crystal & space group & case & method & remark & result \\
\hline
sapphire (alumina) & - & $\mathrm{Mg_{Al}}$–$\mathrm{Va_{Al}}$ pair, charge -1, spin 1/2, about C1 symmetry, nucleus: Al with 6 O at 1.82 to 2.03 Å, 1.86 Å from the atom with the most spin & r2SCAN on HSE06 geometries & the ground state is unsure; the isotropic part lacks core polarization & ²⁷Al isotropic hyperfine coupling constant -18.2 MHz; axial part b of the aluminum-27 hyperfine interaction (A∥ = A$_{iso}$ + 2b) 1.05 MHz \\
SiO$_2$(101) (α-cristobalite, 4.9 single silanols/nm²) & - & band of the bend of OH bonded to Si (mixed with the Si-O stretch of OH bonded to Si; the lower in wavenumber of 2 such; one mode per cell) at the reacting site after the step Hf-O-H* + SiCl4 → Hf-O-SiCl3* + HCl (earlier: HfCl4 binds at O-H and loses Cl as HCl, then H2O replaces the grafted group's Cl with OH, releasing HCl (three times)), 1.6 nm² cell & rev-vdW-DF2 & such values missed their lab check in r2SCAN+rVV10; the product may have lower forms & harmonic frequency 881 cm^-1 \\
aqueous conversion of [Mn(NO3)(OH)(H2O)4] (octahedral, sextet, ligand bound by 1 O) to [Mn(NO3)(OH)(H2O)3] (octahedral, sextet, ligand bound by 2 O) & - & balanced by liquid water; ligand, in any protonation state: nitrate & ωB97M-V/SMD//B3LYP-D4 with 12 explicit outer waters and a learned potential's vibrations & not checked against measurements; unsure by about 10 kJ/mol & standard Gibbs free energy change at 25 °C 18.0 kJ mol⁻¹ \\
bond scission of adsorbed Ru(OH)F$_4$ that gives RuOF$_4$* and H* on ruthenium (0001) & - & - & harmonic transition-state theory on RPBE//rev-vdW-DF2 & - & lg(k$_{fwd}$/s⁻¹) at 200 °C 4.6; lg(k$_{fwd}$/s⁻¹) at 300 °C 6.1; lg(k$_{fwd}$/s⁻¹) at 400 °C 7.2; log10 of the backward rate constant in site⁻¹ s⁻¹ at 300 °C and unit coverages 4.9 \\
InGaZnO$_4$ (amorphous) & - & In atom (neighbours O at 2.03, 2.13, 2.15, 2.15 and 2.17 Å; nearest metal Ga at 2.93 Å; 2.33 Å from the defect) at an O vacancy (charge +1; the missing O was bonded to 3 In and 1 Ga; nearest metals In at 2.1 Å, In at 2.2 Å, In at 2.3 Å, Ga at 2.3 Å and Ga at 3.3 Å) & r2SCAN & not checked against measurements; a learned potential made the glass; it may ionize in a larger cell; this method's Ga and In couplings were 30 to 70% too small in two measured radicals; the isotropic part lacks core polarization; this form is never the stable one in HSE06 & A$_{iso}$(¹¹⁵In) 255 MHz; smallest-magnitude eigenvalue of the In-115 hyperfine matrix 247 MHz; ¹¹⁵In hyperfine coupling tensor principal component (intermediate in magnitude) 248 MHz; ¹¹⁵In HFCC (largest-magnitude principal component) 268 MHz \\
2L SnS$_2$ with parallel AbC BcA stacking & - & sites lettered from the bottom, anions in capitals & HSE06 on r2SCAN+rVV10 geometries & not checked against measurements & VBM vs. upper vacuum level (at 0.32 of Γ→M) -7.377 eV; VBM weight on layer 1 from the bottom 50 %; VBM weight on layer 2 from the bottom 50 %; M-point conduction-band minimum (CBM) measured from the upper-surface vacuum level -5.131 eV; CBM weight on layer 1 from the bottom 50 %; CBM weight on layer 2 from the bottom 50 % \\
V_Ga–H complex near the a-Al$_2$O$_3$/a-InGa$_3$Zn$_2$O$_8$ interface & - & 2.2 Å into the amorphous InGa3Zn2O8 from interface 1 & HSE06 & one site in one model; this method missed its lab check & isotropic O-17 hyperfine coupling constant of the atom with the largest spin density, charge state +1 -51.1 MHz \\
hexagonal TaN (tantalum nitride) & P-6m2, #187 & unsupported (0001) film with a thickness of 0.72 nm, made, 5 atomic layers, both faces Ta-terminated, with 6.7 O atoms/nm² adsorbed in an ordered layer on the top face & PBEsol on rescaled r2SCAN geometries & not checked against measurements & [E(slab + n O) − E(slab) − (n/2) E(O$_2$)]/n without ZPE -5.54 eV \\
MgO & Fm-3m & interstitial Li, charge +1, no free-carrier scattering, 1e20 defects/cm³ & PBEsol (partly with r2SCAN force constants) + T-matrix and Boltzmann transport & the same calculation in r2SCAN missed its lab check on dopants that give free carriers; the defect's scattering is probably a little low & κ$_{lat}$ at 300 K with boundary scattering (L = 20 nm) 16.2 W/m·K; κ$_{lat}$ at 300 K with boundary scattering (L = 100 nm) 25.1 W/m·K; κ$_{lat}$ at 300 K with boundary scattering (L = 1000 nm) 33.9 W/m·K \\
diamond cubic Si & Fd-3m & Cr on Si's site, charge -1, spin 3/2, about C3v symmetry, nucleus: Si with 3 Si at 2.32 to 2.36 Å and 1 Cr at 2.43 Å, 2.43 Å from the atom with the most spin, mean of 3 alike & r2SCAN on HSE06 geometries & the isotropic part lacks core polarization & isotropic hyperfine constant a(²⁹Si) 56.8 MHz; anisotropic ²⁹Si hyperfine constant b (A∥ = a + 2b) 4.25 MHz \\
gas-phase dissociative electron attachment e⁻ + ZnH(iPr) → ZnH⁻ + iPr & - & - & r2SCAN-D4//ωB97X-D3(BJ) & not checked against measurements & 0 K thermochemical limit for the reaction 1.65 eV \\
180° DW on (110) in tetragonal BaTiO$_3$ & - & at -1% biaxial strain across the polar axis & r2SCAN+rVV10 & not checked against measurements & computed band gap E$_g$ (of a single domain, on the supercell's k-mesh) 2.30 eV; computed band gap E$_g$ (with the walls, on the supercell's k-mesh) 2.29 eV; VBM energy measured from the VBM of a single domain 0.00 eV; conduction band offset relative to a single domain -0.01 eV \\
the second transition state in the aqueous cleavage of the B-N bond of B(OH)2-NHB(NH2)2 (a cluster model of boron nitride) by HF & - & 3 further explicit waters, etchant at 1 mol/L, associative path; at this point: B-N breaks & B3LYP-D4/C-PCM & - & B–N_LG distance (LG: leaving group) 2.198 Å; modulus of the imaginary frequency ω$_i$ 220 cm^-1 \\
aqueous cleavage of the Si-O bond of Si(OH)2-O in the ring Si(OH)2O(SiH2O) (a cluster model of strained SiO2) by water (helped by H3PO4) & - & 3 further explicit waters, etchant at 1 mol/L, associative path & LC-ωPBE-D3(BJ)/SMD//B3LYP-D4 & this method missed its lab check & G$_{rel}$ of the reactant complex (RC) at 25 °C, with the infinitely separated reactants set to zero 19.6 kJ mol⁻¹; G(TS1) − G(separated reactants) for Si–O formation at 25 °C 37.2 kJ mol⁻¹; G(adduct intermediate) − G(separated reactants) at 25 °C 19.0 kJ mol⁻¹; ΔG(separated reactants → product complex) at 25 °C -83.5 kJ mol⁻¹ \\
CHNH2 adsorbed on Al/Sc-terminated Al3Sc(111) & - & - & rev-vdW-DF2 & - & net atoms-in-molecules (AIM) charge of the adsorbate -1.34 e; work function shift on adsorption at 1 adsorbate per 1.16 nm² -0.57 eV; highest-frequency harmonic mode of the adsorbate 3427 cm^-1 \\
monoclinic hafnium oxide & P2$_1$/c, #14 & $\mathrm{Br_{O}}$ center, charge +3, on the O site with 3 Hf at 2.04 to 2.14 Å, atom: O with 1 Br at 2.00 Å and 3 Hf at 2.16 to 2.31 Å, 2.0 Å from the defect & r2SCAN ΔSCF & such values missed their lab check & O 1s binding energy shift with respect to the corresponding site in the pristine bulk 1.38 eV; O 1s core-level shift with respect to the site-averaged pristine bulk value 1.14 eV; initial-state component of the oxygen 1s XPS chemical shift, referenced to the same crystallographic site in the defect-free host 2.12 eV; final-state contribution to the O 1s core-level shift relative to the same site in the perfect crystal -0.74 eV \\
gas-phase oxidative addition Rh(C2H4)2(acac) + H2O → RhH(C2H4)2(acac)(OH) & - & acac: acetylacetonate & ωB97M-V//ωB97X-D3(BJ) & - & Eckart tunneling correction factor for the highest transition state at 100 °C 4.5; Eckart tunneling correction factor for the highest transition state at 200 °C 2.4; Eckart tunneling correction factor for the highest transition state at 300 °C 1.8; Eckart tunneling correction factor for the highest transition state at 400 °C 1.5 \\
amorphous 1:1:2 indium-gallium-zinc oxide & - & Zn atom (bonded to 4 O; 3.91 Å from the defect) at interstitial H (charge -1; as H on metal; nearest metals Zn at 1.5 Å, In at 2.0 Å, In at 3.3 Å, Zn at 3.6 Å and In at 3.7 Å) & HSE06 on r2SCAN geometries & such values missed their lab check; a learned potential made the glass; usually not the lowest form at this charge; includes a lasting rearrangement of the glass; the sign means little, as η is near 1 & ⁶⁷Zn quadrupole coupling C_Q (eQV_zz/h) -14.1 MHz \\
monoclinic zirconia & P2$_1$/c, #14 & $\mathrm{Ar_{i}}$ center, with the pure elements as reservoirs & HSE06 & a lower state may be missing; not checked against measurements & formation energy with the Fermi level at midgap 6.55 eV; favored charge state for the Fermi level at the gap center 0.00 e; formation energy at the VBM for charge state +2 3.06 eV; formation energy at the VBM for charge state 0 6.55 eV; formation energy at the VBM for charge state -1 11.52 eV \\
gas-phase dissociation ZnCl(OSiH3)⁺ → ZnCl + SiH3O⁺ (rearranged) & - & - & ωB97M-V//ωB97X-D3(BJ) & not checked against measurements & reaction energy for dissociation at 0 K 0.15 eV \\
cation-codoped polar orthorhombic HfO$_2$ containing Y (6.25% of cation sites) and Ta (6.25% of cation sites) & - & (001) film at +2% biaxial strain, one quasi-random Hf28Y2Ta2O64 cell, single domain, axis 1 the long one and 3 along the polarization as counted from fluorite & r2SCAN+rVV10 & not checked against measurements & elastic stiffness constant C$_{44}$ 90 GPa; elastic stiffness constant C$_{55}$ 74 GPa; elastic stiffness constant C$_{66}$ 111 GPa \\
H-passivated Ge$_{0.875}$Sn$_{0.125}$(001)-2×1, except at the reaction site, pseudomorphic to Ge with −1.9% in-plane strain & - & reaction Cl* + H* → HCl(g) (recombinative desorption) at neighbouring atoms of two dimers in one row (Ge-Cl and Ge-H), 2.56 nm² cell & transition-state theory on HSE06-D3(BJ)//r2SCAN+rVV10 & r2SCAN+rVV10 missed its lab check on barriers; one random arrangement of the alloy; the products lie above the transition state; the saddle may be that of another motion & base-10 logarithm of the barrier-crossing rate constant in s⁻¹ at 300 °C -3.9; base-10 logarithm of the barrier-crossing rate constant in s⁻¹ at 400 °C -1.3; base-10 logarithm of the barrier-crossing rate constant in s⁻¹ at 500 °C 0.6 \\
cubic Al (aluminum) & Fm-3m, #225 & O_i-S_Al defect pair (S off-center), 108-site supercell & r2SCAN & - & O–S separation in the most stable configuration found 3.01 Å \\
non-crystalline In-Zn oxide of metal composition In:Zn = 5:1 & - & In atom (bonded to 5 O; 3.67 Å from the defect) at interstitial H (charge -1; as H on metal; nearest metals In at 1.9 Å, In at 2.0 Å, In at 2.2 Å, In at 3.2 Å and Zn at 3.3 Å) & HSE06 on r2SCAN geometries & such values missed their lab check, which had only other elements; a learned potential made the glass; usually not the lowest form at this charge & nuclear quadrupole interaction constant C_Q(¹¹⁵In) -314 MHz \\
Al$_{0.5}$Ga$_{0.5}$N coherently grown on (0001)-oriented GaN & - & mean line of the regular N atoms inside the Al0.5Ga0.5N in a stack & PBEsol on HSE06 geometries & one small model of the interface; the alloy is an ordered stand-in & σ of the initial-state N 1s core-level shifts over atoms 0.05 eV \\
sphalerite-type AlN with Zn and V occupying 8.33% and 4.17% of the cation sublattice, respectively & - & stress-free, one quasi-random Al42Zn4V2N48 cell & PBEsol & not checked against measurements & energy relative to the wurtzite phase 73.7 meV per formula unit \\
slab model of the monoclinic Hf$_{0.5}$Zr$_{0.5}$O$_2$ (010) surface (P21/c, free-standing, 6 cation layers) & - & Hf and Zr in alternate planes, in-plane lattice relaxed, with areas as cut, bare & HSE06 on r2SCAN+rVV10 geometries & not checked against measurements & specific surface energy (mean of both faces) 1.30 J m⁻²; energy difference E − E$_m$ (m: bulk monoclinic P21/c phase) 360.5 meV per cation; absolute vacuum-level difference between the two surfaces 0.03 eV \\
non-crystalline In-Zn oxide of metal composition In:Zn = 1:1 & - & Zn atom (bonded to 5 O; 3.56 Å from the defect) at an O vacancy holding one H (charge +1; as H on metal; the missing O was bonded to 3 In and 1 Zn; nearest metals In at 2.0 Å, In at 2.3 Å, In at 2.5 Å, Zn at 2.6 Å and Zn at 2.6 Å) & LAK on r2SCAN geometries & such values missed their lab check; a learned potential made the glass; the sign means little, as η is near 1 & ⁶⁷Zn quadrupole coupling C_Q (eQV_zz/h) -11.0 MHz \\
(110) surface of molybdenum carrying 0.9 F per nm² on the terrace & - & etch step *MoO + *F → MoOF(g) (the Mo is an adatom, and takes F from the terrace), 1.12 nm² cell & RPBE//r2SCAN+rVV10 & not checked against measurements; a higher saddle may lie on the way; the open-shell product is less sure & overall barrier height with desorption, max(E$_j$ − E$_i$) for state j after state i 4.05 eV \\
Ga single atom + V_S(top) + V_S(bottom), same column, in free-standing 1H-WS$_2$ monolayer & - & - & HSE06+rVV10 on r2SCAN+rVV10 geometries & not checked against measurements & through-plane migration barrier across the sheet from the landing site 3.51 eV \\
electron-impact dissociative attachment of CO(OH)$_2$ gas forming HOCO$_2$ and H⁻ & - & parent molecule: carbonic acid & B2GP-PLYP-D3(BJ)//ωB97X-D3(BJ) & not checked against measurements & 0 K thermochemical limit for the reaction 4.21 eV \\
hydrolysis of the Si–C bond in Si(OH)$_3$-CH$_2$SiH$_3$ (a cluster model of SiC or SiCO) by water in aqueous solution & - & 1 further explicit water, in pure water, direct path with no adduct & ωB97M-V/SMD//B3LYP-D4 & this method missed its lab check; the change with temperature is unreliable & Gibbs free energy of activation ΔG‡ at 80 °C for the greatest climb from the reactants or any previously reached minimum 203.7 kJ mol⁻¹; log10 k (Eyring, per bond, k in s⁻¹, 80 °C, pure water) -17.3; Gibbs free energy of activation ΔG‡ at 160 °C for the greatest climb from the reactants or any previously reached minimum 215.3 kJ mol⁻¹; log10 k (Eyring, per bond, k in s⁻¹, 160 °C, pure water) -13.0 \\